clean InAs(110) surface, reaction AsH2C(CH3)3(g) → AsHC(CH3)3* + H* (dissociative adsorption; AsHC(CH3)3 goes to the In atom and H to the As atom) at two bonded surface atoms (bare In and bare As), 1.57 nm² slab cell | RPBE//r²SCAN+rVV10 (remark: r2SCAN+rVV10 missed its lab check on barriers) | forward reaction barrier from the adsorbed state: 1.11 eV | saddle-point energy relative to the separated reactants: 1.05 eV | reverse barrier height Eb,rev: 1.00 eV
monoclinic ZrO2 (P21/c), Hf on Zr's site next to La on Zr's site, charge 0, spin 1/2, about C1 symmetry, nucleus: Zr with 7 O at 2.01 to 2.35 Å, 2.12 Å from the atom with the most spin | PBEsol on HSE06 geometries (remark: a lower, rearranged state exists) | e²qQ/h (⁹¹Zr): -43.2 MHz | net spin within the atom's Voronoi cell: -0.010 electrons
V2AlC (P63/mmc), W migration by the interstitial mechanism | r2SCAN meta-GGA (remark: a structure wasn't relaxed in its final electronic state) | magnetic moment of W at the transition state: 0 μ_B | transition-state relaxation volume: 21.1 Å^3 | minimum W-Al distance at the transition state: 2.37 Å | minimum W-V distance at the transition state: 2.47 Å
an extra Rh atom in amorphous Al3O3N, charge 0, mean over cells' lowest sites | r2SCAN meta-GGA (remark: a learned potential made the glass) | Rh Bader charge: -0.29 e | N↑ − N↓: 1 μ_B
net reaction Ru(CH₂CHCHCH₂)(CO)₃(gas) + 4 HCHO(gas) → Ru(solid) + 2 C₂H₂(gas) + 7 CO(gas) + 5 H₂(gas) | RPBE//rev-vdW-DF2 (remark: this method missed its lab check, putting depositions too far uphill) | reaction energy without zero-point or thermal corrections: 7.84 eV | thermodynamic driving force as ΔG of reaction at 200 °C, each gas at 1 bar: 0.75 eV | thermodynamic driving force as ΔG of reaction at 300 °C, each gas at 1 bar: -0.48 eV | thermodynamic driving force as ΔG of reaction at 400 °C, each gas at 1 bar: -1.71 eV
Ge (germanium), C–Bi complex (C_Ge–Bi_Ge), at the measured lattice, charge +1, C3v symmetry, local vibrational mode: the 2nd highest of 2 | r2SCAN meta-GGA (remark: less sure, as it changed much with one k-point) | ω_harm: 466 cm-1 | harmonic LVM frequency (defect carbon as ¹³C instead of ¹²C): 448 cm-1
hexagonal La2O3 (P-3m1), Si on La's site next to a vacancy of O, charge +2, at a 6-fold site of O, C1 but nearly Cs symmetry, local vibrational mode: the 3rd highest of 4, mostly of atoms other than the defect's Si | HSE06 at r²SCAN's lattice (remark: its lab check passed, but had no case like this) | ω_harm: 807 cm-1
InAl3P4 (P-43m), Rh on Al's site, an ordered alloy | r²SCAN with HSE06 band edges (remark: less sure for a partly filled d or f shell; a charge may not be stable; the host's gap may be too narrow) | charge-state transition level (2+/+) referenced to the VBM: 0.24 eV | charge-state transition level (2+/+) under the CBM: 2.16 eV
InAlP₂ (P-4m2) with Te replacing 1.56% of the P atoms, i.e. 3.4×10²⁰ Te atoms per cm³, chemically ordered alloy, periodic neutral impurities, r2SCAN lattice of the undoped host, spin-orbit coupling neglected | r2SCAN meta-GGA (remark: not checked against measurements; the sampled k-points may miss some valleys) | εF − εc for the undoped host with a jellium background at matched electron concentration: 0.182 eV
beta-silicon nitride (#176), B–Al complex (B_Si–Al_Si), charge -1, spin 1/2, about Cs symmetry, nucleus: Si with 4 N at 1.73 to 1.76 Å, 3.22 Å from the atom with the most spin, mean of 2 alike | DD-PBE0 on HSE06 geometries (remark: the isotropic part lacks core polarization) | isotropic ²⁹Si hyperfine parameter A_iso: 3.64 MHz | b(²⁹Si) (A∥ = a + 2b): -0.59 MHz
amorphous Al2O3 on amorphous InGaZnO4, added F atom (bonded to 2 Al at 1.82 to 1.88 Å with an angle of 166°; 2.9 Å into the amorphous Al2O3 from the interface) at an O vacancy with added 2 F (charge 0; 2.3 Å into the amorphous Al2O3 from the interface) in a stack | PBEsol ΔSCF on HSE06 geometries (remark: atoms' shifts narrowly missed their lab check; one small model of the interface) | core-level F 1s binding energy (on a scale that puts the mean O 1s line of the amorphous Al2O3 at 531 eV, calibrated to one measured line of each element): 685.86 eV
beta-gallium oxide, Si–Ca complex (Si_Ga–Ca_Ga), charge +1, spin 1/2, on the Ga site with 4 O at a mean 1.84 Å and the Ga site with 6 O at a mean 2.00 Å, about C1 symmetry, nucleus: O with 3 Ga at 1.86 to 1.97 Å, 2.71 Å from the atom with the most spin | DD-PBE0 on HSE06 geometries | ¹⁷O Fermi contact term: -11.2 MHz | ¹⁷O dipolar hyperfine coupling T (A∥ = a_iso + 2T): -8.63 MHz | quadrupolar coupling constant χ of oxygen-17: 6.89 MHz | net spin within the atom's Voronoi cell: 0.046 electrons
HfO₂ film on the Si(001) substrate, O atom (bonded to 4 Hf at 2.09 to 2.26 Å; 2.5 Å from the defect's centre; 3.9 Å into the amorphous HfO2 from the interface) at an O vacancy (charge 0; 5.3 Å into the amorphous HfO2 from the interface) in a stack | r²SCAN ΔSCF on HSE06 geometries (remark: atoms' shifts narrowly missed their lab check; one small model of the interface) | O 1s BE shift (reference: mean peak position inside the amorphous HfO₂, defect absent): -0.19 eV
RhSi (Pnma), Ge on Si's site | RPBE on r²SCAN geometries (remark: not checked against measurements) | Ge impurity formation energy, referenced to bulk Ge and bulk Si: 0.63 eV
α-In₂Se₃-type GaInSe₃ QL, atomic order Se-Ga-Se-In-Se (bottom first), reversed state with the fourfold cation uppermost, in-plane lattice held at the polar value, polar state having the fourfold cation beneath | r²SCAN+rVV10 (remark: not checked against measurements) | valence band edge relative to the vacuum level above the top surface (at 0.38 of the distance from Γ to M): -5.452 eV | vacuum-aligned CBM at the Gamma point (top-side vacuum reference): -3.988 eV
Cu (copper) (#225), uniaxial strain ⊥ (111), zero transverse strain | DFT (PBEsol) (remark: past the first instability in r2SCAN) | σ_true at 15% tensile strain: 23.8 GPa
O diffusion in bulk hcp Ti | RPBE (remark: the same calculation in r2SCAN missed its lab check) | relative energy of substitutional O, referenced to the most stable O state there: 2.03 eV | ΔE(O_i) relative to the most stable O state there: 0.00 eV
transition state for N penetration into the Mo(100) surface, N coverage 1.3 atoms/nm², between the most stable subsurface sites at depths of up to 2.15 Å and 2.15–4.3 Å | rev-vdW-DF2 | lower frequency of the two N modes orthogonal to the reaction coordinate in a rigid host: 560 cm-1 | higher of the two N vibrational frequencies perpendicular to the path (host atoms fixed): 662 cm-1
silylated a-SiO₂ (OSiMe3: 2.1 nm⁻², OH: 2.1 nm⁻²), etch step (*O)3Si(OH) + HF(g) + H2O(g) → (*O)3SiF + H2O(g) + H2O(g) (HF replacing OH, with H2O as the proton's relay), reacting Si initially has O nearest neighbors at 1.60, 1.61, 1.62 and 1.65 Å and loses its bond to the one at 1.62 Å, 1.45 nm² cell | transition-state theory on rev-vdW-DF2//r²SCAN+rVV10 (remark: r2SCAN+rVV10 missed its lab check on barriers; one patch of a glass that a learned potential made; one site of one small amorphous model; the products lie above the transition state; this method's largest rise lies between other states) | log10 of the rate constant in s⁻¹ for passage from the adsorbed state through the TS at 25 °C: -1.0 | log10 of the rate constant in s⁻¹ for passage from the adsorbed state through the TS at 250 °C: 4.2 | log10 of the rate constant in s⁻¹ for passage from the adsorbed state through the TS at 600 °C: 6.9
monoclinic hafnium oxide (#14), S–In complex (S_O–In_Hf), charge 0, spin 1/2, on the O site with 3 Hf at a mean 2.08 Å, about C1 symmetry, nucleus: Hf with 6 O at 2.07 to 2.19 Å and 1 S at 2.46 Å, 2.46 Å from the atom with the most spin | PBEsol on HSE06 geometries (remark: this charge is never the stable one; the isotropic part lacks core polarization) | isotropic hyperfine coupling constant of ¹⁷⁷Hf: -9.41 MHz | axial part (A∥ − A_iso)/2 of the ¹⁷⁷Hf hyperfine tensor: -0.45 MHz
CH3CH(CH3)OH adsorbed on Rh(111) precovered with 2.5 Me-amd per nm², 1.57 nm² cell, Me-amd: N,N'-dimethylacetamidinate | rev-vdW-DF2 (remark: this method missed its lab check on clean surfaces; the clean surface's cell may differ in width; it binds differently on the clean surface) | adsorption energy penalty vs. the clean surface (positive = weaker binding): -0.01 eV
amorphous InGaZnO4 with 6.9 OH per nm², band of the bend of OH bonded to Ga and W (the higher in wavenumber of 2 such; one mode per cell) at the reacting site before the step O-H* + O-WF5* → (O)2WF4* + HF (earlier: WF6 binds at O-H and loses F as HF), 1.2 nm² cell | r²SCAN+rVV10 (remark: not checked against measurements; one small patch, and a learned potential made the glass) | IR band intensity per simulation cell (electric field along the surface normal): 20 km/mol
amorphous gallium-zinc oxide (5:1 Ga:Zn), O atom (bonded to 2 Ga and 1 Zn; 2.77 Å from the defect) at an O vacancy with one H 2.4 Å away (charge -1; as H on metal; the missing O was bonded to 3 Ga; the metals nearest to the vacant site are Ga at 1.5 Å, Ga at 1.7 Å, Ga at 2.1 Å, Ga at 3.1 Å and Zn at 3.4 Å) | HSE06 on r²SCAN geometries (remark: such values missed their lab check; a learned potential made the glass; metals trap two of the electrons) | ¹⁷O quadrupolar coupling constant C_Q: 5.64 MHz
amorphous gallium-zinc oxide (2:1 Ga:Zn), Zn atom (bonded to 4 O and 1 H; to 4 O without the defect; 1.93 Å from the defect) at an O vacancy holding two H (charge 0; as two H on metals; the missing O was bonded to 2 Ga and 2 Zn; nearest metals Ga at 2.2 Å, Ga at 2.4 Å, Zn at 2.5 Å, Zn at 2.6 Å and Ga at 3.6 Å) | HSE06 on r²SCAN geometries (remark: such values missed their lab check; a learned potential made the glass) | zinc-67 quadrupolar coupling C_Q: -16.6 MHz